## MnHgCl2 in C2/m, +2.4% biaxial strain in the (010) plane
SevenNet-0 (machine-learned potential) results
remark: doubtful: it relaxed to a cell whose proportions differ from the given one's by over 8%
highest zone-centre vibration of the computed cell: 234.5 cm⁻¹
energy relative to the unstrained cell: 1.915 meV/atom
mean in-plane stress, positive in tension: 0.369 GPa

## Sc2NiZnSi2 in Pmm2
GGA-PBEsol results
remark: doubtful: it relaxed to a cell whose proportions differ from the given one's by over 8%
density of states within about 0.2 eV of the Fermi level: 0.519 states/eV per atom
shear modulus (Hill average): 76.58 GPa
Young's modulus (Hill average): 187.8 GPa
Drude plasma energy (mean over directions): 4.440 eV
resistivity times mean free path, ρλ (mean over directions): 12.30 10⁻¹⁶ Ω m²
Poisson's ratio (Hill average): 0.227

## 2H-SiC in P63mc, +1.6% uniaxial strain along [1-100], other dimensions held
HSE results
computed band gap: 3.25 eV
lab value: unstrained SiC (2H, P63mc): band gap = 3.35 eV (indirect)

## Bi₂InTe₃SeCl in Cm, no. 8
r²SCAN results
remark: doubtful
hole mass (harmonic mean over directions): 0.432 m_e